Zr₃Ti₃FeSe₂ (P31m) was studied in AM05, where its D(E) averaged from about 0.4 eV below to about 0.4 eV above EF equals 0.830 states/eV per atom.

A neutral Si-on-P antisite in Hf6Si2P (P31m) (54-atom cell) was studied in DFT-PBEsol, where its D(E) averaged from about 0.4 eV below to about 0.4 eV above EF equals 0.380 states/eV per atom.

Sr₄MoO₆ (R-3c) was studied in DFT-PBEsol, where its D(E) averaged from about 0.4 eV below to about 0.4 eV above EF equals 0.313 states/eV per atom, its spin polarization near the Fermi level equals 75.50 % and its maximum local spin moment equals 1.075 Bohr magnetons.

A substitutional Mg impurity at the Al site (Mg_Al) in gamma-TiAl (P4/mmm) (x_Mg = 25%) was studied in DFT-r2SCAN, where its D(E) averaged from about 0.4 eV below to about 0.4 eV above EF equals 0.895 states/eV per atom.

A neutral missing Ga atom (V_Ga) (site 3 of 3) in La₂Au₃ZnGa₄ (P-4m2) (30-site supercell) was studied in DFT-r2SCAN, where its D(E) averaged from about 0.4 eV below to about 0.4 eV above EF equals 0.486 states/eV per atom.

Within r²SCAN+rVV10, a substitutional Sb impurity at the Se site (Sb_Se) (site 3 of 3) in ordered NbWS₂.₅Se₁.₅ (P1) (on 1 of 6 sublattice sites) is found to have a D(E) averaged from about 0.4 eV below to about 0.4 eV above EF of 0.539 states/eV per atom.

A substitutional Ta impurity at the Nb site (Ta_Nb) (site 1 of 2) in ordered NbW₀.₅Mo₀.₅S₄ (Pm) (on 1 of 4 sublattice sites) was studied in optB88-vdW, where its D(E) averaged from about 0.4 eV below to about 0.4 eV above EF equals 0.492 states/eV per atom.

Within DFT-HSE06, a substitutional Pt impurity at the Ni site (Pt_Ni) in CaNi₄Ga₈ (C2/m) (on 1 of 8 sublattice sites) is found to have a D(E) averaged from about 0.4 eV below to about 0.4 eV above EF of 0.266 states/eV per atom.

A substitutional Pb impurity at the In site (Pb_In) (site 2 of 3) in Ni₆AuIn₄Bi (P-6m2) (on 1 of 12 sublattice sites) was studied in r²SCAN+SOC, where its D(E) averaged from about 0.4 eV below to about 0.4 eV above EF equals 0.522 states/eV per atom.

Within DFT-PBEsol, Hf substituting for La (8-fold site) in La4CuO7 (C2/m) (25% Hf) is found to have a D(E) averaged from about 0.4 eV below to about 0.4 eV above EF of 0.000 states/eV per atom.

Within DFT-PBEsol, Ba2Mg4In3Ga (P-4m2) (remark: doubtful: it relaxed to a cell whose proportions differ from the given one's by over 8%) is found to have a D(E) averaged from about 0.4 eV below to about 0.4 eV above EF of 0.640 states/eV per atom.

Within BEEF-vdW, Sc₂TiGa₉ (P4/mmm) is found to have a D(E) averaged from about 0.4 eV below to about 0.4 eV above EF of 0.411 states/eV per atom.

A substitutional P impurity at the Te site (P_Te) (next to 3 Re) in TaRe₃S₄Te₄ (R3m) (on 1 of 16 sublattice sites) was studied in DFT-HSE06, where its D(E) averaged from about 0.4 eV below to about 0.4 eV above EF equals 0.264 states/eV per atom.

Within DFT (LDA), CaMg₅Y₄ (P4/mmm) is found to have a D(E) averaged from about 0.4 eV below to about 0.4 eV above EF of 0.983 states/eV per atom.

A substitutional Sc impurity at the Y site (Sc_Y) in Y₂GaTe (R-3m) (on 1 of 14 sublattice sites) was studied in r²SCAN+SOC, where its D(E) averaged from about 0.4 eV below to about 0.4 eV above EF equals 0.433 states/eV per atom.

Within DFT-PBEsol, EuIn2Ir4Ge4 (I-42m) is found to have a D(E) averaged from about 0.4 eV below to about 0.4 eV above EF of 0.881 states/eV per atom, a spin polarization near the Fermi level of 82.29 % and a maximum local spin moment of 6.760 Bohr magnetons.

Within DFT-PBEsol, a substitutional Br impurity at the Se site (Br_Se) in NpSbSe (P4/nmm) (on 1 of 8 sublattice sites) is found to have a D(E) averaged from about 0.4 eV below to about 0.4 eV above EF of 2.080 states/eV per atom, a spin polarization near the Fermi level of 89.17 %, a total spin moment per cell of 31.19 Bohr magnetons and a maximum local spin moment of 3.627 Bohr magnetons.

Au substituting for Ag in ScAg2In (Fm-3m) (1 in 16) was studied in DFT-HSE06, where its D(E) averaged from about 0.4 eV below to about 0.4 eV above EF equals 0.313 states/eV per atom.

Ti5Ga2Sn (Fmmm) was studied in BEEF-vdW, where its D(E) averaged from about 0.4 eV below to about 0.4 eV above EF equals 1.252 states/eV per atom.

Within MS2, neutral antisite Cd on the Yb sublattice (Cd_Yb) in YbCu₄Cd (F-43m) (24-site supercell) (remark: doubtful) is found to have a D(E) averaged from about 0.4 eV below to about 0.4 eV above EF of 0.414 states/eV per atom.

Sc₄BiSe₃ (Pmmm) was studied in DFT-PBEsol, where its D(E) averaged from about 0.4 eV below to about 0.4 eV above EF equals 0.567 states/eV per atom.

Within DFT-HSE06, Pb substituting for Sc in CrB-type ScSi (Cmcm) (1 in 14) is found to have a D(E) averaged from about 0.4 eV below to about 0.4 eV above EF of 0.394 states/eV per atom.

Within r²SCAN+SOC, a substitutional Mg impurity at the Pd site (Mg_Pd) in B20 PdAl (on 1 of 16 sublattice sites) is found to have a D(E) averaged from about 0.4 eV below to about 0.4 eV above EF of 0.173 states/eV per atom.

Within OFR2, a substitutional Pb impurity at the Mg site (Pb_Mg) in Mg₂Sc₂Au₃Zn (P-4m2) (on 1 of 8 sublattice sites) is found to have a D(E) averaged from about 0.4 eV below to about 0.4 eV above EF of 0.467 states/eV per atom.

Within r²SCAN+SOC, Pd5Ag (C2/m) is found to have a D(E) averaged from about 0.4 eV below to about 0.4 eV above EF of 1.389 states/eV per atom.

Within DFT-r2SCAN, a neutral H interstitial in VSi2 (I4/mmm) (27-atom cell) is found to have a D(E) averaged from about 0.4 eV below to about 0.4 eV above EF of 0.373 states/eV per atom.

Within r²SCAN+rVV10+SOC, Bi substituting for Si in Sc5Si3 (P63/mcm) (1 in 12) is found to have a D(E) averaged from about 0.4 eV below to about 0.4 eV above EF of 0.616 states/eV per atom.

IrCo11 (P-6m2) was studied in DFT-r2SCAN, where its D(E) averaged from about 0.4 eV below to about 0.4 eV above EF equals 0.842 states/eV per atom, its spin polarization near the Fermi level equals -59.56 % and its maximum local spin moment equals 1.868 Bohr magnetons.

Neutral H at an interstitial site (Hᵢ) in Hf₂ZrRhAu₂Al₃ (Amm2) (36-site supercell) was studied in vdW-DF3-opt2, where its D(E) averaged from about 0.4 eV below to about 0.4 eV above EF equals 0.523 states/eV per atom.

A neutral Ru vacancy (site 2 of 2) in Ti8Ru3Pd (P4/mmm) (48-atom cell) was studied in rVV10, where its D(E) averaged from about 0.4 eV below to about 0.4 eV above EF equals 0.941 states/eV per atom.

A substitutional Li impurity at the Ag site (Li_Ag) in TbAgCu₄ (F-43m) (on 1 of 4 sublattice sites) was studied in DFT-r2SCAN, where its D(E) averaged from about 0.4 eV below to about 0.4 eV above EF equals 0.935 states/eV per atom, its spin polarization near the Fermi level equals -51.25 %, its total spin moment per cell equals 24.74 Bohr magnetons and its maximum local spin moment equals 6.039 Bohr magnetons.

Within DFT-PBEsol, a neutral H interstitial in Mg2Ru2P (C2/m) (30-atom cell) is found to have a D(E) averaged from about 0.4 eV below to about 0.4 eV above EF of 0.365 states/eV per atom.